Simulation summary

orthorhombic platinum monogermanide, -3% (001) biaxial strain by PET-OMat-S (machine-learned potential) -> E_strained − E_unstrained 19.39 meV per atom, average in-plane normal stress (+ tensile, − compressive) -6.255 GPa
Ga2AlP2As (space group No. 119), -0.75% (001) biaxial strain by r²SCAN+D3(BJ) -> E_strained − E_unstrained 1.054 meV per atom, average in-plane normal stress (+ tensile, − compressive) -1.075 GPa
GaAl2PAs2 (space group I-4m2), +1% uniaxial strain along [001] by PET-MAD-S 1.6 (machine-learned potential) -> E_strained − E_unstrained 0.515 meV per atom, σ_uniaxial (tensile > 0) 0.755 GPa
Sn5GeSi4C2 (space group No. 8), +2% (001) biaxial strain by r²SCAN -> E_strained − E_unstrained 9.918 meV per atom, average in-plane normal stress (+ tensile, − compressive) 3.507 GPa
Hf2SnS3Se3 (space group No. 156), -3% (0001) biaxial strain by BEEF-vdW -> E_strained − E_unstrained 20.82 meV per atom, average in-plane normal stress (+ tensile, − compressive) -4.372 GPa
Na2CuAg3Cl6 (space group C2), -3.6% biaxial strain in the (100) plane, other dimensions held by GGA-PBEsol -> E_strained − E_unstrained 5.757 meV per atom, average in-plane normal stress (+ tensile, − compressive) -0.715 GPa
Sn2CN4 (space group Aea2), +2.4% uniaxial strain along [001], other dimensions held by GGA-PBEsol -> E_strained − E_unstrained 2.704 meV per atom, σ_uniaxial (tensile > 0) 1.915 GPa
manganese germanide (Mn2Ge) (space group No. 194), -0.5% (0001) biaxial strain by SevenNet-0 (machine-learned potential) -> E_strained − E_unstrained 0.493 meV per atom, average in-plane normal stress (+ tensile, − compressive) -1.242 GPa
tetragonal scheelite BiVO4 (space group I41/a), +1.5% biaxial strain in the (110) plane by GGA-PBEsol -> E_strained − E_unstrained 3.622 meV per atom, average in-plane normal stress (+ tensile, − compressive) 3.020 GPa
In2AlP2As (space group No. 156), +1% (0001) biaxial strain by PET-OMat-S (machine-learned potential) -> E_strained − E_unstrained 2.138 meV per atom, average in-plane normal stress (+ tensile, − compressive) 1.311 GPa
platinum nickel silicide (PtNiSi) (space group No. 156), uniaxial strain ε = +3.6% along [1-100] by MACE-MPA-0 (machine-learned potential) -> E_strained − E_unstrained 6.732 meV per atom, σ_uniaxial (tensile > 0) 4.161 GPa
B19 VPt, +4.5% [001] uniaxial strain, lateral dimensions fixed by PET-OMAD-S (machine-learned potential) -> E_strained − E_unstrained 32.41 meV per atom, σ_uniaxial (tensile > 0) 15.63 GPa